Computed values

compound; space group; case; theory; remark; E_form [eV]
Sr2PtNi3Ge4; P-4m2; neutral Sr interstitial, 30-atom cell, from the pure elements; HSE; doubtful: it includes the strain energy of another functional's geometry; 3.3